Computed values

r2SCAN shifted to the HSE06 gap run on Ho3ReO7 (holmium rhenium oxide) (C222_1) (remark: 4f levels left out) finished: calculated onset above band gap = 0.19 eV, onset of direct absorption at 10 per μm = 3.17 eV, direct absorption at 589 nm = 1.7 per μm, efficiency of an ideal solar cell 0.5 μm thick by direct absorption = 16.0 %
r2SCAN shifted to the HSE06 gap run on Ce6CdSi2S14 (P3) finished: calculated onset above band gap = 0.08 eV, onset of direct absorption at 10 per μm = 4.30 eV, direct absorption at 589 nm = 0.00 per μm, efficiency of an ideal solar cell 0.5 μm thick by direct absorption = 5.8 %
r2SCAN+rVV10 shifted to the HSE06 gap run on Li3ScPu2Te6 (lithium scandium plutonium telluride) (C2/m) finished: calculated onset above band gap = 0.48 eV, onset of direct absorption at 10 per μm = 2.56 eV, direct absorption at 589 nm = 3.9 per μm, efficiency of an ideal solar cell 0.5 μm thick by direct absorption = 18.4 %
r2SCAN shifted to the HSE06 gap run on Y2GeNbN5 (Cmc2_1) finished: calculated onset above band gap = 0.53 eV, onset of direct absorption at 10 per μm = 2.43 eV, direct absorption at 589 nm = 6.6 per μm, efficiency of an ideal solar cell 0.5 μm thick by direct absorption = 20.1 %